First-principles data

Calculations on the reaction Ru(C2H5)Cp(CO)2* → Ru(CH3CH)Cp(CO)2* + H* on Ru(10-11) with RPBE//rev-vdW-DF2 (remark: this method puts whole depositions too far uphill) yield a surface reaction energy ΔE, each adsorbate in its own cell of -1.14 eV.
With r²SCAN+rVV10//rev-vdW-DF2, we obtain for SiO_ads → O_ads + Si_ads on Si-precovered Mo(110), with 16.9 × 10^14 Si atoms/cm² already on the surface (1.12 nm² cell) (remark: not checked against measurements; the surface itself rearranges; the layer rearranges into a higher form than its reference, and a lower one may exist) a surface reaction energy ΔE, each adsorbate in its own cell of -0.13 eV.